1. orthorhombic Sn4Pd in Ccce: revPBE density of states N(E) averaged over approximately E_F ± 0.2 eV 0.354 states/eV per atom
2. Sn2Ge2Te3Se, freestanding sheet: MACE-MPA-0 (machine-learned potential) ΔE_mix vs. isostructural 2D SnGeSe2 and 2D SnGeTe2 0.439 meV/atom
3. hexagonal Al4B4N4AsP3 in P-6m2: PET-OMAD-S (machine-learned potential) (remark: doubtful: it includes the strain energy of another functional's geometry) formation energy from the elements -0.4 eV atom⁻¹
4. trigonal AlAgCo in P3m1, (11-20) face, 7.0 Å film: EAM (force field) γ_surf 1.3 J/m2
5. orthorhombic CrSBr in Pmmn, freestanding sheet, 2 layers: LDA magnetic moment per atom 1.0 Bohr magnetons per atom
6. rhombohedral Al8C4SO3 in R3m: PBE+D2 (remark: doubtful: it includes the strain energy of another functional's geometry) mixing energy relative to Al2CO and Al2CS in the R3m structure 59.81 meV/atom
7. GeSe, aluminum at the germanium position in a sheet, 5.56% Al: PBEsol work function φ 3.7 eV
8. monoclinic ordered In0.25Ga0.75S in Pm: PBEsol volume 21 Å^3/atom